First-principles data

According to r2SCAN meta-GGA, Na3Ga3WO6(AsO4)2 (space group P321) has a shear modulus μ of 32 GPa and a modulus of elasticity of 83 GPa. At the HSEsol level, triclinic Bi2Mg16Cd7Te23 (space group P1) shows an E_form of -0.78 eV atom⁻¹. At the an estimate of Ce³⁺'s light (r2SCAN+U ΔSCF and a learned potential's force constants, scaled to measurement) level, Li4CaGd4Mg3Si4O16F8 (space group P1) shows an estimated E_em (Ce³⁺, 5d→4f) of 2.32 eV. According to r2SCAN meta-GGA, tetragonal CoPd2 (space group P4/nmm) has an E_form of 0.00 eV atom⁻¹. At the HSE06 hybrid DFT level, rutile HfO2 shows an E_form of -3.60 eV atom⁻¹. When HfO2 (phase not stated) is measured, the formation enthalpy is -1140 kJ/mol, or -3.93 eV/atom (293 K). According to HSE06 hybrid DFT, orthorhombic Bi2GeO5 (space group Cmc21) has a theoretical minimum direct band gap of 3.87 eV, a theoretical electronic band gap E_g with SOC included of 3.60 eV, a crystal density of 7.96 g cm⁻³ and a formation energy with respect to competing phases of 20 meV per atom. As measured, Bi2GeO5 (orthorhombic, Cmc21) has an optical gap of 3.35 eV (powder, nanostructure, from absorption edge near 370 nm, nanosheet microflowers, UV-vis diffuse reflectance). According to r2SCAN meta-GGA, orthorhombic NaCdInI2Br2 (space group Pnma) has a shear modulus μ of 7 GPa and a modulus of elasticity of 19 GPa. According to r2SCAN+U, triclinic MnSiAs2O6 (space group P-1) has a bulk modulus B of 29 GPa. At the PET-MAD, on structures that it relaxed and DFT didn't level, a (10-10)-oriented surface of ReB2-type RuB2 (remark: on (10−10), next to Ru) shows a H2 dissociation barrier from the adsorbed state, with energies and relaxed structures from a machine-learned interatomic potential of 0.01 eV, a MLIP transition-state energy for H2 dissociation on MLIP-relaxed structures of -0.60 eV and a dissociative adsorption energy of H2 with fragments on neighboring sites, relaxed and evaluated with a machine-learned potential of -0.72 eV. At the r2SCAN meta-GGA level, a neutral vacant Mg site (Va_Mg) in orthorhombic Mg2NiIr2Si (space group Cmcm) (Mg-rich) shows a formation enthalpy of 2.42 eV. At the r2SCAN+rVV10 level, a (0001)-oriented surface of hexagonal RbSbO3 (space group P6322) shows a surface energy of 0.29 J m⁻². At the r2SCAN meta-GGA level, a (110)-oriented surface of tetragonal CaCdZn2F8 (space group I-4) shows a surface energy of 0.82 J m⁻². At the r2SCAN+rVV10 level, monoclinic GdBi5MnGe5Te15 (space group Cm) shows a crystal density of 6.96 g cm⁻³, a formation energy with respect to competing phases of 49 meV per atom and an E_coh per atom of 3.21 eV atom⁻¹. According to r2SCAN+rVV10, the (112) surface of Ru4ZnAl2Sn (space group P4/mmm) has a surface energy of 2.33 J m⁻². According to BEEF-vdW, on RPBE's structures, the (0001) surface of Ti8P9 (space group P-3m1) (slab: large) has a BEEF-vdW oxygen adsorption energy E_ads of 0.58 eV, a BEEF-vdW-computed energy of adsorption for CH3 of 0.10 eV and a BEEF-vdW adsorption energy difference E_ads(O) − E_ads(CH3) of 0.48 eV. At the r2SCAN0 level, trigonal Ba24HgZr5O36 (space group P-3) shows a maximum local magnetic moment of 0.34 μB and a saturation magnetization of 0.02 T. At the r2SCAN meta-GGA level, orthorhombic V2SiO4 (space group Imma) shows a mean atomic volume of 10.0 Å3/atom. According to r2SCAN meta-GGA, a (21-30)-oriented surface of hexagonal La5InN4 (space group P63/mmc) has a work function of 2.04 eV. At the r2SCAN+rVV10 level, Na4MgGa2SnO8 (space group P2/m) shows a bulk modulus B of 126 GPa. According to r2SCAN meta-GGA, orthorhombic RbCa23Zr3TaO32 (space group Amm2) has a bulk modulus B of 105 GPa. According to r2SCAN meta-GGA, hexagonal Co2Ge (space group P63/mmc) has an E_form of 0.07 eV atom⁻¹. According to HSE06 hybrid DFT, rhombohedral NaAg3Ge4Si3S12 (space group R3c) has a theoretical VBM–CBM gap of 3.25 eV. At the r2SCAN meta-GGA level, hexagonal LaZr35 (space group P-6m2) shows a shear modulus μ of 48 GPa and a modulus of elasticity of 123 GPa. At the HSEsol level, orthorhombic HfNI (space group Pmmn) shows a theoretical VBM–CBM gap of 2.54 eV.